First-principles data

BiSb$_2$Te$_3$ in No. 156, Se$_{\mathrm{Te}}$ defect (site 2 of 6), site fraction 1/18 | PBE+D3(BJ) | lattice constant a: 4.326 angstrom | c: 23.41 angstrom | average bond length at the dopant site (3 nearest neighbors): 2.843 angstrom | ΔV$_{atom}$/V$_{atom}$: -0.787 %
Al4Te2SeS in Pm, P substituting for S, 1 in 4 | PBE | lattice constant a: 6.243 angstrom | lattice parameter b: 3.986 angstrom | c: 9.422 angstrom | average bond length at the dopant site (3 nearest neighbors): 2.345 angstrom | ΔV$_{atom}$/V$_{atom}$: 0.590 %
YAl$_2$Ge$_2$ in No. 164, Si$_{\mathrm{Ge}}$ defect, site fraction 1/12 | PBEsol | lattice constant a: 4.220 angstrom | c: 6.559 angstrom | average bond length at the dopant site (4 nearest neighbors): 2.498 angstrom | ΔV$_{atom}$/V$_{atom}$: -0.304 %
ordered Mg$_{0.5}$Zn$_{0.5}$Se in No. 123, Te$_{\mathrm{Se}}$ defect (next to 4 Mg and 2 Zn), site fraction 1/16 | PBE | lattice constant a: 3.874 angstrom | c: 5.466 angstrom | average bond length at the dopant site (6 nearest neighbors): 2.843 angstrom | ΔV$_{atom}$/V$_{atom}$: 1.727 %